Calculated properties

Q: What does PET-OMat-S (machine-learned potential) give for Mg2Y3In [P-3m1]?
A: The bulk modulus is 47 GPa.

Q: What does HSE06 give for trigonal CsLiZrF₆ [P312]?
A: The calculated band gap is 9.2 eV.

Q: What does r²SCAN+D3(BJ)-ATM give for Nb2MoVS8 [Pmm2]?
A: The net magnetic moment is 0.2 μB per atom.

Q: What does MACE-MPA-0 (machine-learned potential) give for In7NAs3Bi3 [R3m]?
A: The formation energy is 0.1 eV per atom.

Q: What does PET-OMat-S (machine-learned potential) give for tetragonal Au₃Cd [I4/mmm] (-2% axial strain in the [110] direction)?
A: The energy relative to the unstrained cell is 1.548 meV/atom and the uniaxial stress, positive in tension is -1.427 GPa.

Q: What does PBEsol give for monoclinic MnFe₇B₈ [Cm]?
A: The formation energy is -0.5 eV per atom.

Task: estimate the r2SCAN result for orthorhombic PbSnHgTe₃ [Imm2].
Answer: formation energy -0.3 eV per atom

Q: What does SOGGA11 give for monoclinic Hf₃P₄ [C2/m]?
A: The calculated band gap is 0.0 eV.

Task: estimate the PBEsol result for hexagonal FeCo₄Ni [P6/mmm].
Answer: lowest optical phonon at the zone centre (negative if imaginary) -35.76 cm⁻¹

Q: What does HSE06+D3(BJ) give for monoclinic SeOI₂ [P2₁/c] (at 1 gigapascals)?
A: The calculated band gap is 1.9 eV.

Task: estimate the SOGGA result for rhombohedral Hg₂Cd₃S₄Te [R3m] (+0.75% (101̄0) biaxial strain).
Answer: energy relative to the unstrained cell 0.436 meV/atom and mean in-plane stress, positive in tension 0.487 GPa

Q: What does r²SCAN+SOC give for tetragonal Ag₅Cu₂ [I4/mmm]?
A: The volume is 16 Å³ per atom.

Task: estimate the PBEsol result for RuCrIr6 [P4/mmm] (remark: not the ground state).
Answer: calculated band gap 0.0 eV

Task: estimate the PBEsol0 result for tetragonal MgY₂Se₄ [I4̄].
Answer: volume 32 Å³ per atom

Q: What does rev-vdW-DF2 give for rhombohedral C₅P₄ [R3c]?
A: The volume is 21 Å³ per atom.

Q: What does PET-OMat-S (machine-learned potential) give for monoclinic Co₂PdFe₂ [C2/m]?
A: The volume is 12 Å³ per atom.